Simulation summary

low-density a-InGaZnO4 (ρ = 5.53 g/cm³), H atom (neighbours In at 2.23 Å (which has 5 O); nearest O at 1.76 and 2.51 Å; H at 2.27 Å) at an O vacancy holding two H (charge +1; as two H on metals; the missing O was bonded to 2 In, 1 Ga and 1 Zn; nearest metals Ga at 1.7 Å, Zn at 2.0 Å, In at 2.6 Å, In at 2.9 Å and Ga at 3.1 Å) | DFT-r2SCAN (remark: a learned potential made the glass; the structure isn't a minimum in HSE06; this form is never the stable one in HSE06) | ¹H isotropic hyperfine coupling constant: 901 MHz | principal value of A(¹H) with the smallest magnitude: 895 MHz | principal hyperfine parameter A_ii of ¹H (second largest in magnitude): 903 MHz | ¹H hyperfine interaction along the principal axis of strongest coupling: 905 MHz
wurtzite OZn, Cu–vacancy complex (CuZn–VO), charge +2, spin 1/2, about Cs symmetry, nucleus: Cu with 3 O at 1.85 to 1.89 Å, part of the defect and with the most spin | DD-PBE0 on HSE06 geometries | spin density integrated over the atom's Voronoi cell: 0.718 electrons
the aqueous conversion of [FeCl(OH)(H2O)4] (octahedral, quintet) to [FeCl(OH)(H2O)3] (trigonal bipyramidal, quintet), balanced by liquid water | r2SCAN-D4/SMD//B3LYP-D4 with no outer waters (remark: not checked against measurements) | standard free energy change ΔG° at 25 °C: -11.9 kJ/mol
amorphous In2O3, O atom (neighbours In at 2.07 Å (which has 5 O), In at 2.17 Å (6 O), In at 2.24 Å (6 O); 2.66 Å from the defect) at an O vacancy (charge +2; the missing O was bonded to 4 In; nearest metals In at 2.1 Å, In at 2.2 Å, In at 2.3 Å, In at 2.7 Å and In at 3.5 Å) | DFT-r2SCAN (remark: not checked against measurements; a learned potential made the glass; the structure isn't a minimum in HSE06; includes a lasting rearrangement of the glass; without the cell's charged background, about 0.2 eV higher per unit of positive charge; with the core hole its sign may differ) | initial-state chemical shift of the O 1s binding energy from its mean in the defect-free film: 0.35 eV | initial-state O 1s core-level shift (CLS) from the same atom's binding energy in the pristine structure: 1.07 eV
previously adsorbate-free (-111) face of monoclinic-phase HfO2 in which 0.8 oxygen atoms per nm² have been exchanged for sulfur, 1.31 nm² cell | r2SCAN+rVV10 | average Bader charge, before surface modification, on surface Hf atoms that receive 1 added S: 2.69 e | post-modification mean Bader charge of surface Hf bound to 1 added S: 2.63 e | mean d(Hf–O) of intact back bonds, pre-modification, surface Hf receiving 1 added S: 2.106 angstrom | mean Hf–O back-bond length after modification, intact back bonds of surface Hf bonded to 1 added S: 2.099 angstrom
pristine NiAl(110), surface Ni atom (bonded to 6 Al and 3 Ni, and to N of the adsorbate; 0.1 Å below the adsorbate-free surface's top heavy atom; one of 2 alike) beside adsorbed atomic N, coverage 1.08 per nm² | RPBE ΔSCF on r2SCAN+rVV10 geometries (remark: its lab check passed, but had no case like this; a bond of the surface opens) | Ni 2p3/2 binding energy (referenced to the Fermi level, calibrated to one measured line): 852.68 eV | Ni 2p3/2 binding energy shift relative to the substrate peak: -0.20 eV
β-Si3N4(0001) surface with 6.0 NH2/nm² and 6.0 NH/nm², reaction N-H* + N-SiH2(NEt2)* → (N)2SiH2* + HNEt2 (later ligand exchange; following N-H* + SiH2(NEt2)2 → N-SiH2(NEt2)* + HNEt2; the grafted Si is bonded to one NH of the surface), 1.50 nm² cell | r2SCAN+rVV10 | lower limit of the transition-state imaginary frequency: 63 cm⁻¹
BSn3Zr5 (P6_3/mcm, #193), r2SCAN structure | LAK | ⟨v_F⟩: 3.55 ×10⁵ m/s
the reaction CH3CCHC* → CH2CCHC* + H* on Rh(111) | rev-vdW-DF2 (remark: this method missed its lab check) | forward activation barrier from the adsorbed reactant: 0.42 eV
*COH → *CO + *H on Mo5Si3(110) (Si-terminated) | harmonic transition-state theory on r2SCAN+rVV10//rev-vdW-DF2 (remark: the same calculation in rev-vdW-DF2 missed its lab check on barriers) | log10 of the forward rate constant in s⁻¹ at 200 °C: 2.1 | log10 of the forward rate constant in s⁻¹ at 300 °C: 4.0 | log10 of the forward rate constant in s⁻¹ at 400 °C: 5.3 | log10(k_rev/s⁻¹) at 300 °C, per site at unit coverages: -4.7
cluster of 3 Al atoms on Si(111) with each top Si atom bonded to one CH3, lowest form found, unreacted with the surface | r2SCAN+rVV10 (remark: this method missed its lab check) | E_b/n relative to isolated adatoms (positive = attractive): 1.26 eV | energy cost of splitting off one atom as an isolated adatom: 2.21 eV | E_f/atom, referenced to the bulk metal: 2.25 eV | average energy per atom needed to remove all atoms of the cluster from the surface to vacuum as free atoms: 1.49 eV
gas-phase dissociative electron attachment e⁻ + AlCl(NHtBu) → AlCl + NHtBu⁻ | B2GP-PLYP-D3(BJ)//ωB97X-D3(BJ) (remark: not checked against measurements) | thermodynamic threshold (T = 0 K): 1.56 eV
gas-phase reaction TaBr5 + H2O → TaBr4(OH) + HBr | PBE0-D3(BJ) (remark: not checked against measurements) | ΔH_rxn at 298 K: 0.6 kJ/mol | reaction entropy ΔS_r (298 K, 1 bar): 13 J/(mol K)
bare Cu(111), reaction CoCp2 → C10H9Co* + H* (by C-H scission; CoCp2 = bis(cyclopentadienyl)cobalt) at a full inhibitor layer of acetylacetone (enol) (bound by Hacac → C5H7O2* + ½ H2; 2.7 per nm²), 1.48 nm² cell | rev-vdW-DF2//r2SCAN+rVV10 (remark: not checked against measurements; the inhibitors move aside, over an unknown barrier) | TS energy relative to separated reactants: 1.03 eV | ΔE‡ (from the adsorbed state): 1.69 eV | TS energy on the inhibited surface relative to that on the uninhibited surface, each at its best site: 1.03 eV | reaction energy from the separated reactants to the adsorbed products: 0.04 eV
sinoite (N2OSi2), Pt on the Si site (PtSi) | r2SCAN with HSE06 band edges (remark: a charge may not be stable; the carriers may be the host's own) | most positive stable charge state: 2 e
β-Ga2O3 (C2/m), C on O's site, on the O site with 3 Ga neighbours at a mean 1.87 Å, net spin 1 μB at charge +1 and 0 μB at charge 0 | DFT-HSE06 (remark: one charge is never the lowest (negative U); such energies were too low in their lab check) | vertical photoluminescence energy for electron capture at charge +1: 0.82 eV | vertical excitation energy from the defect level to the CBM, initial charge state 0: 3.55 eV